First-principles data

rVV10 gives Ge3SeS5 in R3, rhombohedral (remark: doubtful: the gap is so narrow that the bands may be inverted) a conduction-band effective mass of 0.31 m₀.

DFT (PBEsol) gives PbFCl-type LaSeF in P4/nmm a conduction-band effective mass of 0.43 m₀.

DFT-LDA gives Rb2K2BeP2 in R3m, rhombohedral a conduction-band effective mass of 0.29 m₀.

DFT (PBEsol) predicts that Cs2Pd2PtSe4 in Fmmm, orthorhombic has a conduction-band effective mass of 1.08 m₀.

DFT (PBEsol) gives MgZn3S2Te2 in R3m, rhombohedral a conduction-band effective mass of 0.13 m₀.

DFT-LDA predicts that Mg3Hg2ZnS6 in P3m1, trigonal has a conduction-band effective mass of 0.13 m₀.

PBEsol+U gives CdPb3Se3Te in R3m, rhombohedral a conduction-band effective mass of 0.23 m₀.

DFT (PBEsol) predicts that Lu2GeMoO8 in I-4, tetragonal has a conduction-band effective mass of 2.80 m₀.

DFT (PBEsol) predicts that BaSrSn in F-43m, cubic (remark: doubtful: the gap is so narrow that the bands may be inverted) has a conduction-band effective mass of 1.06 m₀.

r²SCAN+SOC predicts that YSc3Ga2N6 in P2/m, monoclinic has a conduction-band effective mass of 0.26 m₀.

DFT (PBEsol) predicts that Cd6SeTe5 in P-4m2, tetragonal has a conduction-band effective mass of 0.05 m₀.

r2SCAN meta-GGA gives CdInPSe in R3m, rhombohedral a conduction-band effective mass of 0.08 m₀.

DFT (PBEsol) predicts that KSrRhF6 in P312, trigonal (remark: doubtful) has a conduction-band effective mass of 4.12 m₀.

r2SCAN meta-GGA gives Ca4GeSe5 in I4 (remark: doubtful) a conduction-band effective mass of 0.45 m₀.

mBEEF gives Ba2SrLu4O9 in R3 a conduction-band effective mass of 0.47 m₀.

r2SCAN meta-GGA gives InAl4NAs4 in Imm2 a conduction-band effective mass of 0.12 m₀.

DFT-LDA gives Cs2GeF6 in Fm-3m a conduction-band effective mass of 0.59 m₀.

DFT (PBEsol) gives Pb7CdTe8 in Pmmm, orthorhombic a conduction-band effective mass of 0.16 m₀.

HSE06 hybrid DFT gives Cd2ZnS2Te in P3m1, trigonal a conduction-band effective mass of 0.14 m₀.

r2SCAN meta-GGA predicts that ScCuSnS3 in P2_1/m, monoclinic has a conduction-band effective mass of 0.63 m₀.

r2SCAN meta-GGA gives GaIn4P2As3 in Imm2, orthorhombic a conduction-band effective mass of 0.04 m₀.

LAK gives K3YI6 in R-3 (remark: doubtful) a conduction-band effective mass of 2.47 m₀.

DFT (PBEsol) gives MgZn2Sn3O6 in Fmm2, orthorhombic a conduction-band effective mass of 0.27 m₀.

DFT (PBEsol) predicts that LiInO2 in P3m1, trigonal has a conduction-band effective mass of 0.33 m₀.